(0001)-oriented beta-Si3N4 with surface concentrations of 6.0 NH2/nm2 and 6.0 NH/nm2, reaction N-H* + SiMe4 → N-SiMe3* + CH4 (first ligand exchange), 1.50 nm² cell | HSE06-D3(BJ)//r²SCAN+rVV10 with a ωB97M-V cluster correction (remark: r2SCAN+rVV10 missed its lab check on barriers) | reaction barrier with respect to the adsorbed initial state: 2.42 eV | ΔE‡ relative to separated reactants: 1.96 eV | reverse barrier from the adsorbed products: 3.18 eV | maximum rise in energy from any state to a later one on the full reaction and desorption profile: 2.42 eV